Calculated properties

At the PBEsol ΔSCF on r2SCAN+rVV10 geometries level, a surface Cu atom (bonded to 9 Cu, and to Hf of the adsorbate; 0.2 Å below the adsorbate-free surface's top heavy atom) beside intact adsorbed HfCl4 on bare Cu(111) (coverage 1.14 per nm²) (remark: its lab check passed, but had no case like this) shows a Cu 2p3/2 binding energy (referenced to the Fermi level, calibrated to one measured line) of 933.21 eV and a ΔEB(Cu 2p3/2) relative to the substrate line of 0.40 eV.